First-principles data

| formula | symmetry | method | remark | E_f [eV per atom] |
|---|---|---|---|---|
| Pt2RuNiSi4 | Pm, #6 | LAK | doubtful: it includes the strain energy of another functional's geometry | -0.56 |